Calculated properties

crystal  space group  system  theory  remark  result
FeSi-type osmium monosilicide  -  (001) face, film 7.2 angstroms in thickness  PW91  doubtful: it includes the strain energy of another functional's geometry  surface energy γ 2.5 J/m²
TaWO4  Cmmm  (100) face, film 3.5 angstroms in thickness  PBEsol  -  average distance from each atom to its closest neighbor 1.953 Å; vertical distance between the film's topmost and bottommost nuclei 2.676 Å; separation of the closest pair of atoms 1.921 Å
TiNiSi2  Pmn21  -  r²SCAN  -  near-Fermi-level density of states (DOS, window half-width ≈ 0.2 eV) 0.327 states/eV per atom
AlB2-type YB2  P6/mmm  -  PBEsol  -  near-Fermi-level density of states (DOS, window half-width ≈ 0.4 eV) 0.342 states/eV per atom
MgCdZnO3  Cm  (010) surface, 6.6 Å film  PBEsol  -  theoretical smallest direct gap 1.525 eV
Y4P2Se2S  P-42m  -  PBEsol  doubtful: it includes the strain energy of another functional's geometry  formation energy from the elements -1.2 eV/atom
WTiSi2  P-6m2  Ga substituting for Si, 25% Ga  r²SCAN  -  near-Fermi-level density of states (DOS, window half-width ≈ 0.4 eV) 0.525 states/eV per atom
SnSiGe2O8  P-1  -  PBE  doubtful: the cell and its end members may not have kept one structure  mixing energy relative to SnGeO4 and SiGeO4 in the P21/c structure -16.41 meV per atom
Mo2Se3Te  P3m1  neutral vacancy on the Te sublattice, vs. pure elements, 24 atoms/cell  PBE+D3(BJ)  -  defect formation energy 2.3 eV
LaFeSi  P4/nmm  (100) face, film 12.1 angstroms in thickness  r²SCAN  doubtful  theoretical bandgap energy 0.0 eV
HfTiSi4  F222  (110) face, film 6.4 angstroms in thickness  PBE  -  work function φ 4.0 eV
monoclinic potassium hexabromostannate(IV)  -  -  LDA  -  theoretical largest eigenvalue gap in the neighborhood of the Fermi level 2.335 eV; theoretical energy gap between occupied and unoccupied states 1.586 eV
alpha-lithium hexahydroaluminate  -  Ge on the Al site (site 2 of 2), 1 out of 4  r²SCAN  -  length of lattice vector a 8.011 Å; c-axis lattice parameter 9.497 Å; average distance from the impurity site to the 6 nearest atoms 1.781 Å; relative change in volume per atom 2.614 %
GaAlB4N6  Cm  neutral vacancy on the N sublattice (site 4 of 6), vs. pure elements, 36 atoms/cell  MACE-MPA-0 (machine-learned potential)  -  defect formation energy 4.1 eV
Pb3STe2  I4/mmm  (100) face, film 8.9 angstroms in thickness  r2SCANh  -  ionization energy 5.1 eV
Ta3GeSi5  C2  neutral Ta vacancy (10-fold site), 27-atom cell  PBE  -  near-Fermi-level density of states (DOS, window half-width ≈ 0.4 eV) 0.304 states/eV per atom